## Ti$_{2}$RhCuAl$_{2}$ (space group P$\bar{6}$m2)
DFT (r2SCAN) results
resistivity times mean free path, ρλ (along c): 5.329 10⁻¹⁶ Ω m²

## Ga$_{2}$BAs$_{3}$ (space group P3m1)
DFT (PBEsol) results
elastic constant C44: 47.76 GPa
Poisson's ratio (Hill average): 0.237
Vickers hardness (empirical estimate): 7.931 GPa
longitudinal speed of sound in a polycrystal: 5.363 km/s
transverse speed of sound in a polycrystal: 3.149 km/s
elastic Debye temperature: 385.5 K

## Hf$_{3}$Cu$_{2}$ (space group I4/mmm), at 4 GPa
hybrid DFT (HSE06) results
lowest optical phonon at the zone centre (negative if imaginary): 87.91 cm⁻¹

## ZrTiAu (space group I4mm)
MS-B86bl results
formation energy: -0.46 eV per atom

## MnNi (space group Pmma), on the lattice of MnPt
DFT (r2SCAN) results
net magnetic moment: 0.00 μB per atom

## Ag2CdSiS2Se2 (space group Fmm2)
PBEsol+D3(BJ) results
mean electron effective mass: 0.13 electron masses

## yttrium scandate (YScO$_{3}$) (space group P6$_{3}$/mmc)
DFT (PBEsol) results
volume: 13.3 Å³ per atom

## Ir$_{3}$Si (space group I4/mcm)
DFT (PBEsol) results
volume: 13.6 Å³ per atom

## SrPdSi (space group P6$_{3}$/mmc)
PET-MAD-S 1.6 (machine-learned potential) results
elastic constant C44: 28.19 GPa
Poisson's ratio (Hill average): 0.335
longitudinal speed of sound in a polycrystal: 4.700 km/s
transverse speed of sound in a polycrystal: 2.339 km/s
elastic Debye temperature: 272.4 K

## ZrSe2 (space group R-3m)
rev-vdW-DF2 results
volume: 26.2 Å³ per atom

## Hf2Zr3MoN6 (space group P-62m)
hybrid DFT (HSE06) results
volume: 11.4 Å³ per atom

## cubic titanium disulfide, -2.25% biaxial strain in the (110) plane, other dimensions held
DFT (PBEsol) results
remark: without LO-TO splitting
highest zone-center phonon frequency: 395 cm⁻¹

## Ti5Pt3 (space group Cmmm)
r²SCAN+SOC results
density of states within about 0.2 eV of the Fermi level: 1.137 states/eV per atom

## Ba$_{2}$PdH$_{4}$ (space group I4/mmm)
vdW-DF-cx results
elastic constant C33: 51.64 GPa
elastic constant C44: 7.16 GPa
Poisson's ratio (Hill average): 0.319
longitudinal speed of sound in a polycrystal: 3.140 km/s
transverse speed of sound in a polycrystal: 1.619 km/s
elastic Debye temperature: 209.3 K

## potassium lanthanum fluoride (KLaF$_{4}$) (space group P4/mmm)
DFT (r2SCAN) results
density: 4.123 g/cm³
mean distance to the nearest neighbour: 2.477 Å
lattice constant a: 4.076 Å
lattice constant c: 6.156 Å
mean distance from the K site to its 8 nearest neighbours: 2.683 Å

## Pb4Se2STe (space group Pm)
DFT (PBEsol) results
density: 6.735 g/cm³
mean distance to the nearest neighbour: 2.929 Å
lattice constant a: 6.144 Å
lattice constant b: 4.694 Å
lattice constant c: 9.801 Å
β of the conventional cell: 90.17 °

## HfTaNbC$_{2}$ (space group Imm2), -2% biaxial strain in the (001) plane
DFT (r2SCAN) results
longest distance from Ta to its first shell of neighbours: 2.173 Å
strain normal to the (001) plane: 1.330 %

## B11 TiCu, -1.2% biaxial strain in the (100) plane
DFT (PBEsol) results
lowest optical phonon at the zone centre (negative if imaginary): 182.9 cm⁻¹

## SrZn$_{2}$O$_{3}$ (space group Immm)
DFT (PBEsol) results
formation energy: -1.90 eV per atom

## Ni2Ir (space group P-6m2)
DFT (PBEsol) results
volume: 11.9 Å³ per atom

## Co$_{2}$NiZnN (space group P4/mmm)
PET-OMat-S (machine-learned potential) results
lowest optical phonon at the zone centre (negative if imaginary): 148.1 cm⁻¹

## beta-tin (space group I4$_{1}$/amd)
DFT (r2SCAN) results
density of states within about 0.2 eV of the Fermi level: 0.438 states/eV per atom
mean Fermi velocity: 13.31 10⁵ m/s
Drude plasma energy (mean over directions): 8.966 eV
Drude plasma energy (in the basal plane): 9.237 eV
Drude plasma energy (along c): 8.397 eV
resistivity times mean free path, ρλ (mean over directions): 8.918 10⁻¹⁶ Ω m²

## SnSiGe2 (space group Fmm2), +3% biaxial strain in the (010) plane
GFN1-xTB (tight binding) results
volume: 27.2 Å³ per atom

## LaZnAsN (space group R3m)
hybrid DFT (HSE06) results
formation energy: -0.76 eV per atom

## CGa₂Mn₂Y (space group #123)
OFR2 results
net magnetic moment: 0.83 μB per atom

## CdAlAsSe (space group R3m)
DFT (LDA) results
volume: 24.6 Å³ per atom

## CaCu$_{2}$SiS$_{4}$ (space group I$\bar{4}$2m)
HLE16 results
mean electronic relative permittivity: 4.807
long-wavelength refractive index (mean over directions): 2.192
birefringence (extraordinary less ordinary index): -0.080

## Al$_{4}$SeS$_{3}$Cl$_{4}$ (space group P1)
r²SCAN+D3(BJ) results
formation energy: -1.49 eV per atom

## ScCu2Ga3 (space group P6/mmm)
hybrid DFT (HSE06) results
remark: without LO-TO splitting
highest zone-center phonon frequency: 308 cm⁻¹

## Zn$_{2}$Cd$_{2}$OTe$_{3}$ (space group C2)
DFT (PBEsol) results
volume: 25.4 Å³ per atom

## TlGaSSe (space group C2/m)
r²SCAN+rVV10 results
mean distance from the Tl site to its 4 nearest neighbours: 2.729 Å

## CaAgSi$_{3}$ (space group I4mm)
DFT (PBEsol) results
resistivity times mean free path, ρλ (along c): 54.15 10⁻¹⁶ Ω m²